Calculated properties

Task: estimate the HSE06 result for Li on Zn's site next to N on O's site in InGaZnO4 [P2/m] (with its cations ordered, on the O site with 2 Ga + 2 Zn neighbours at a mean 1.99 Å, net spin 1 μB at charge +3 and 2 μB at charge +2, in a metastable form at charge +2) (remark: one charge is never the lowest (negative U); such energies were too low in their lab check).
Answer: vertical photoionization energy (electron release from charge +2) 2.01 eV and vertical emission energy if radiative (hole capture at charge +2) 1.01 eV

Task: estimate the r²SCAN result for a Zn atom (bonded to 4 O; 3.78 Å from the defect) at an O vacancy holding one H (charge +1; as H on metal; the missing O was bonded to 1 Ga and 3 Zn; nearest metals Ga at 1.8 Å, Zn at 2.0 Å, Zn at 2.3 Å, Zn at 3.1 Å and Ga at 3.4 Å) in non-crystalline Ga-Zn oxide of metal composition Ga:Zn = 1:2 (remark: not checked against measurements; a learned potential made the glass; includes a lasting rearrangement of the glass; without the cell's charged background, about 0.2 eV higher per unit of positive charge; with the core hole its sign may differ).
Answer: initial-state Zn 1s binding-energy shift (relative to its element's mean in the defect-free film) -0.21 eV and initial-state Zn 1s binding-energy shift (relative to the same atom without the defect) -0.26 eV

Q: What does RPBE//rev-vdW-DF2 give for splitting of chemisorbed NH2 into adsorbed NH and a hydrogen adatom on Si-terminated Mo5Si3(110)?
A: The activation barrier from the adsorbed reactant is 1.48 eV.

Q: What does RPBE//rev-vdW-DF2 give for acac/Ir(100) (1.86 nm² cell, acac: acetylacetonate) (remark: not checked against measurements)?
A: The mean formation energy per adsorbate (0.5 per nm², against CH4(g), H2O(g) and H2(g)) is 6.07 eV, the mean formation energy per adsorbate (1.1 per nm², against CH4(g), H2O(g) and H2(g)) is 6.06 eV, the mean formation energy per adsorbate (1.6 per nm², against CH4(g), H2O(g) and H2(g)) is 6.08 eV, the mean formation energy per adsorbate (2.1 per nm², against CH4(g), H2O(g) and H2(g)) is 6.25 eV, the mean formation energy per adsorbate (2.7 per nm², against CH4(g), H2O(g) and H2(g)) is 6.35 eV and the mean formation energy per adsorbate (3.2 per nm², against CH4(g), H2O(g) and H2(g)) is 6.87 eV.

Q: What does HISS + transition-state theory with r2SCAN prefactors give for interstitial hydrogen in amorphous indium gallium oxide (In:Ga = 1:2) (structure 4, 180 atoms per cell) (remark: a learned potential made the glass; the activation energy is too high, to judge by measurements)?
A: The log10 of the defect's diffusivity in cm²/s (charge +1, at 300 °C) is -15.5 and the log10 of the defect's diffusivity in cm²/s (charge +1, at 400 °C) is -13.4.

Task: estimate the RPBE on rescaled r2SCAN geometries result for an extra B atom in amorphous WN (in one cell, at the highest saddle of the easiest endless path, with nearby atoms N 1.43, W 2.11, W 2.43, W 2.55, W 2.59, W 2.69 Å away, without zero-point energy) (remark: not checked against measurements; one hop may have a higher saddle; an unconverged hop may be higher; for H in metallic glasses such barriers are mostly above the measured ones; a learned potential made the glass).
Answer: activation energy of permeation (per atom, from α-rhombohedral B) 1.88 eV

Task: estimate the HSE06 on r2SCAN geometries result for an O atom (neighbours Ga at 1.94 Å (which has 3 O), Zn at 1.99 Å (4 O), In at 2.12 Å (5 O), In at 2.38 Å (4 O); 2.15 Å from the defect) at an O vacancy holding one H (charge -1; as H on metal; the missing O was bonded to 2 In and 1 Ga; nearest metals In at 1.6 Å, Ga at 2.4 Å, In at 2.4 Å, Ga at 2.8 Å and Zn at 3.1 Å) in amorphous phase of In-Ga-Zn-O with 2:3:1 cation stoichiometry (remark: such values missed their lab check; a learned potential made the glass; metals trap two of the electrons, and in HSE06 such forms are almost never as stable as charge +1).
Answer: quadrupole coupling C_Q of ¹⁷O -2.69 MHz and field-gradient asymmetry η 0.27

Q: What does r²SCAN give for the recoil ejection of HfS from the surface of m-HfO2(-111), bare before treatment, with S on O sites at 5.3 nm⁻² (collective outward-normal kick to HfS including bridging ligands, 3 Hf-O, 2 Hf-S and 1 S-Hf surface bonds, Hf 1.44 Å below the highest atom, 1.31 nm² cell, 0 K)?
A: The mean Bader charge of the Hf bonded to it (before the kick) is 2.52 e, the mean Bader charge of the O bonded to it (before the kick) is -1.31 e and the mean Bader charge of the S bonded to it (before the kick) is -1.12 e.

Q: What does r²SCAN give for cleavage on the (11-20) plane of Y [P63/mmc] (cut between atomic planes 1.84 Å apart) (remark: not checked against measurements; a lower, probably false magnetic state was set aside)?
A: The relaxed work of separation (both faces together, in the 1×1 cell) is 2.18 J/m², the rigid work of separation (both faces together, unrelaxed) is 2.24 J/m², the peak traction (in rigid separation) is 9.26 GPa, the opening at the peak traction is 0.9 Å and the rigid work of separation per broken bond is 0.42 eV.

Task: estimate the RPBE on r2SCAN geometries result for Si(i) in tantalum(III) nitride [P-62m] (remark: not checked against measurements; may not be converged with the cell's size; it pushes an atom of N off its site).
Answer: solution energy (against bulk Si) 6.16 eV

Task: estimate the rev-vdW-DF2//r2SCAN+rVV10 result for the removal of one surface atom as NH3(g) on AlN(0001) after 1.0 HF per nm² adsorb on a surface having three Al–OH and one Al–H2O per four top-layer Al atoms (surface unit cell of 1.00 nm²) (remark: not checked against measurements; a rebuilt layer, which a real surface needn't reach; an upper bound; the polar slab has an unscreened field; the starting surface has a lower form).
Answer: removal energy (at the easiest site found, with any ligands taken from the surface) 1.00 eV

Task: estimate the r²SCAN result for an O atom (bonded to 2 In and 2 Ga; 3.70 Å from the defect) at an O vacancy holding one H (charge +1; as H on metal; the missing O was bonded to 2 In and 1 Ga; nearest metals In at 2.0 Å, Ga at 2.0 Å, In at 2.1 Å, Ga at 3.2 Å and Zn at 3.6 Å) in amorphous phase of In-Ga-Zn-O with 2:1:2 cation stoichiometry (remark: such values missed their lab check; a learned potential made the glass; includes a lasting rearrangement of the glass).
Answer: quadrupole coupling C_Q of ¹⁷O 3.79 MHz and field-gradient asymmetry η 0.27

Q: What does PBE0-D3(BJ)/SMD//B3LYP-D4 give for the oxidative attack of peracetic acid on the Ge–Sn bond of GeH2(OH)–SnH3 (a cluster mimicking GeSn) in aqueous medium (one-step oxidation pathway at c_etchant = 1 M, model with 3 additional explicit H₂O) (remark: this method missed its lab check)?
A: The Gibbs energy of the transition state relative to the separated reactants (Ge-O forms, Sn-O forms, Ge-Sn breaks, O-O breaks and H transfer, 25 °C) is 107.6 kJ/mol.

Q: What does ωB97M-V/C-PCM//B3LYP-D4 give for the cleavage of the Ge–Si bond by aqueous HF2⁻ in the GeH2(SiH3)-SiH3 cluster model of SiGe (explicit solvation by 2 extra waters, 1 molar etchant, direct channel, not via an adduct) (remark: this method missed its lab check; ωB97M-V's barriers for Ge and SiGe are far above those from measured etch rates)?
A: The Gibbs energy barrier at 25 °C (largest rise from the reactants or any minimum reached first) is 161.3 kJ/mol and the log10 of the Eyring rate per bond in s⁻¹ (25 °C, 1 mol/L of etchant) is -15.5.

Task: estimate the r2SCAN+rVV10 result for planar-constrained hexagonal h-AlN with 16.7% of the cations replaced by Mg and 16.7% by Si (epitaxially strained to the (0001) plane of the wurtzite phase at 0% biaxial strain, single Al32Mg8Si8N48 SQS).
Answer: effective coordination number of Al 3.5, mean bond length of Al 1.826 Å, effective coordination number of Mg 4.1, mean bond length of Mg 1.966 Å, effective coordination number of Si 3.4 and mean bond length of Si 1.718 Å

Q: What does HSE06 give for a C(O)-Ca(Ga) pair in monoclinic gallia (charge 0, spin 1/2, on the O site with 3 Ga at a mean 1.91 Å and the Ga site with 6 O at a mean 2.00 Å, about C1 symmetry, nucleus: O with 3 Ga at 1.83 to 1.99 Å, 2.71 Å from the atom with the most spin)?
A: The net p spin on the atom (in its PAW sphere) is 0.021 electrons.

Task: estimate the r2SCAN+rVV10 result for the VN/o-Hf0.5Zr0.5O2/VN stack in short circuit ((001)-oriented Pca2_1 film, V-terminated (111) electrodes) (8 cation planes thick, ordered alloy, rock-salt VN strained to fit the film, abrupt single-domain model, polarization counted from cubic fluorite, polarized from bottom to top, with one O moved from the film's outermost layer into the electrode at the top interface, one per 79 Å², neutral cell, planes counted from the interface that the polarization points away from) (remark: not checked against measurements; an electrode reconstructed; the vacancy moved or changed its form; the defect may be spread over several sites).
Answer: mean cation Bader charge in cation plane 1 2.36 e, mean cation Bader charge in cation plane 2 2.67 e, mean cation Bader charge in cation plane 3 2.67 e, mean cation Bader charge in cation plane 4 2.67 e, mean cation Bader charge in cation plane 5 2.67 e and mean cation Bader charge in cation plane 6 2.67 e

Task: estimate the transition-state theory with Eckart tunneling on ωB97M-V//ωB97X-D3(BJ) result for the gas-phase silylation MgCp2 + SiH4 → Mg(SiH3)Cp + CpH (remark: not checked against measurements).
Answer: log10 of the reaction probability per collision (100 °C, high-pressure limit) -25.4, log10 of the reaction probability per collision (200 °C, high-pressure limit) -20.6, log10 of the reaction probability per collision (300 °C, high-pressure limit) -17.5 and log10 of the reaction probability per collision (400 °C, high-pressure limit) -15.3

Q: What does PBE0-D3(BJ)//ωB97X-D3(BJ) give for the gas-phase dissociative electron attachment e⁻ + SiF3(hmds) → SiF2(hmds) + F⁻ (hmds: bis(trimethylsilyl)amido) (remark: not checked against measurements)?
A: The thermochemical threshold energy at 0 K is 3.55 eV.

Q: What does rev-vdW-DF2 give for the reaction HfCp2* → Hf(cyclo[CCHCHCHCH])(Cp)* + H* on Si-terminated HfSi(210) (axes b < c < a)?
A: The C-H distance in the transition state (breaking bond) is 1.47 Å, the magnitude of the transition state's imaginary frequency (rigid slab) is 881 cm-1, the net Bader charge on the adsorbate in the transition state is -0.09 e and the zero-point correction to the forward barrier is -0.15 eV.

Task: estimate the all-electron r2SCAN ΔSCF on r2SCAN+rVV10 geometries result for an F atom (bonded to B; one of 3 alike) of gaseous boron trifluoride (BF3) (gas phase, single molecule).
Answer: core-level F 1s binding-energy shift (relative to F bonded to H in gaseous HF) 0.48 eV

Q: What does LAK on r2SCAN geometries give for an In atom (bonded to 6 O at 2.10 to 2.30 Å) in amorphous phase of In-Ga-Zn-O with 2:1:3 cation stoichiometry (quenched structure 6, no defects) (remark: such values missed their lab check, which had only other elements; a learned potential made the glass)?
A: The quadrupole coupling C_Q of ¹¹⁵In is -100 MHz.

Task: estimate the r2SCAN ΔSCF on r2SCAN+rVV10 geometries result for a surface Ti atom (bonded to 4 O, and to 2 F of the adsorbate; 1.7 Å below the adsorbate-free surface's top heavy atom) beside reacted NF3 (split into NO (with O from the slab, with no bond to the surface) and 3 × F (on Ti)) on hydroxylated anatase TiO2(001) surface (4.7 terminal OH/nm²) (surface concentration Γ = 0.78 nm⁻²) (remark: its lab check passed, but had no case like this; the real surface's full reconstruction is left out; its calibration, in a metal, may not carry over; other products may be lower; less sure, as electrons probably drifted into a level that the hole pulls down; less sure for a transition metal in a compound).
Answer: core-level Ti 2p3/2 binding energy (from the vacuum level of the adsorbate-free surface, calibrated to one measured line) 463.98 eV

Task: estimate the r2SCAN+rVV10 result for antipolar o-ZrO2 (Pbca) with 3.12% of cation sites occupied by La and 3.12% by V (relaxed lattice parameters and positions (zero stress), one Zr30LaVO64 SQS, no configurational averaging).
Answer: effective coordination number of O 3.3 and mean bond length of O 2.137 Å

Task: estimate the PBEsol on HSE06 geometries result for interstitial H (charge +1; 0.9 Å into the Si from the Si/SiO2 interface at the channel's upper face; nearest its centre are H at 0.0 Å, Si at 1.6 Å and Si at 1.6 Å) in a stack of HfO2/SiO2 on Si(001) (remark: atoms' shifts narrowly missed their lab check; one small model of the interface).
Answer: initial-state Si 2p binding-energy shift caused by the defect (one atom 3.4 Å from the defect's centre) 0.41 eV, initial-state O 1s binding-energy shift caused by the defect (one atom 3.6 Å from the defect's centre) 0.35 eV, initial-state O 1s binding-energy shift caused by the defect (one atom 3.8 Å from the defect's centre) 0.31 eV, initial-state Si 2p binding-energy shift caused by the defect (one atom 3.9 Å from the defect's centre) 0.43 eV and initial-state Si 2p binding-energy shift caused by the defect (one atom 4.0 Å from the defect's centre, the lower in value of 2 sorts there) 0.27 eV

Q: What does r2SCAN molecular dynamics give for the recoil ejection of F from the surface of (110)-oriented aluminum with 6.7 × 10¹⁴ fluorine atoms/cm² added to its bare surface (F recoil perpendicular to and away from the surface, outermost site, 1 F–Al surface bond, cell area 0.90 nm², 0 K) (remark: this method missed its lab check on differences between elements' cohesive energies; from the kinematics of one elastic head-on hit from behind, so not a sputtering threshold)?
A: The minimum He ion energy to give the threshold recoil is 14.1 eV, the minimum Ne ion energy to give the threshold recoil is 8.11 eV, the minimum Ar ion energy to give the threshold recoil is 9.27 eV, the minimum Kr ion energy to give the threshold recoil is 13.4 eV, the minimum Xe ion energy to give the threshold recoil is 18.3 eV and the minimum electron energy to give the threshold recoil is 65.9 keV.

Task: estimate the HSE06 result for an Al vacancy in the near-interface region of SiO2 on polar-face Al0.25Ga0.75N (5.8 Å into the Al0.25Ga0.75N from interface 1, the metal face, (0001), of Al0.25Ga0.75N against SiO2, site bonded to 4 N) (remark: one site in one model; a broken-symmetry spin state).
Answer: net spin moment (charge state +1) 0.00 μB, shortest distance across the vacancy, N-N (charge state +1) 3.50 Å and largest Hirshfeld spin of one atom, on N (charge state +1) -0.76 μB

Task: estimate the r²SCAN result for an O atom (bonded to 1 In and 2 Ga; 3.26 Å from the defect) at interstitial H (charge -1; as a hydroxyl; nearest metals Ga at 2.7 Å, Ga at 2.7 Å, In at 2.8 Å, In at 2.8 Å and Ga at 3.2 Å) in amorphous In-Ga oxide (In:Ga = 3:1) (remark: such values missed their lab check; a learned potential made the glass; metals trap two of the electrons, and in HSE06 such forms are almost never as stable as charge +1; includes a lasting rearrangement of the glass).
Answer: quadrupole coupling C_Q of ¹⁷O 4.40 MHz and field-gradient asymmetry η 0.73

Q: What does PBEsol give for elemental silicon [P63/mmc] (hexagonal-diamond structure, in tension along [0001], other stresses relaxed) (remark: not checked against measurements)?
A: The engineering tensile strain at the peak stress is 17.5 %.

Q: What does r²SCAN give for S-substituted polar orthorhombic HfO2 (Pca2_1) with S on 6.25% of the anion sites (unstrained Hf32O60S4 supercell) (remark: not checked against measurements)?
A: The lattice constant a is 5.300 Å, the lattice constant b is 5.115 Å and the lattice constant c is 5.083 Å.

Q: What does RPBE on r2SCAN geometries give for V(Ir)× in iridium monosilicide [Pnma] (chemical potentials bounded by the elemental phases or spontaneous vacancy formation, competing compounds not considered) (remark: not checked against measurements)?
A: The formation energy (Ir-rich) is 1.65 eV and the formation energy (Si-rich) is 0.32 eV.

Q: What does TASK on r2SCAN geometries give for GaAlAs2 (P-4m2) with a substitutional C concentration of 3.4×10²⁰/cm³ (3.12% of Al lattice sites) (long-range-ordered alloy, regularly spaced neutral dopants, constrained to the pristine r2SCAN cell, no SO coupling) (remark: not checked against measurements)?
A: The calculated mean energy of the majority-spin impurity band in the gap (above the valence band edge) is 1.32 eV, the calculated bottom of the majority-spin impurity band in the gap (above the valence band edge) is 0.98 eV, the calculated top of the majority-spin impurity band in the gap (above the valence band edge) is 1.42 eV, the filling of the majority-spin impurity band in the gap is 91 %, the share on C of the majority-spin impurity band in the gap is 22 % and the share on C's neighbors of the majority-spin impurity band in the gap is 40 %.